According to r²SCAN, a single O atom inserted into amorphous Ru$_{80}$P$_{20}$ (averaged over cells, highest saddle of the easiest percolating path) (remark: a learned potential made the glass) has a distance from O to the nearest host atom of 1.97 angstrom and a coordination of O of 4.7.
At the r²SCAN level, an extra O atom in amorphous Ti42C17N41 (mean over cells, at the highest saddle of the easiest endless path) (remark: a learned potential made the glass) shows a distance from O to the nearest host atom of 1.84 angstrom and a coordination of O of 2.7.